Simulation summary

Within r2SCAN, LaRu2P2 in I4/mmm is found to have a density of 7.53 g/cc, an atomisation energy per atom of 5.81 eV atom⁻¹ and a N(EF) of 0.54 per eV per atom.
α-PbO2 in Pbcn was studied in HSE06+D3, where its formation enthalpy equals -0.81 eV atom⁻¹. Experiment gives PbO2 (Pbcn) a formation enthalpy of -265.8 kJ/mol, or -0.9183 eV/atom (α, 298 K).
Ba3CaNd8Pd4O20 in Pnc2 was studied in r2SCAN, where its formation enthalpy equals -2.85 eV atom⁻¹.
Within r2SCAN+rVV10, Ba2CaF6 in P-3 is found to have an energy above the lowest-energy combination of other phases of 23 meV atom⁻¹.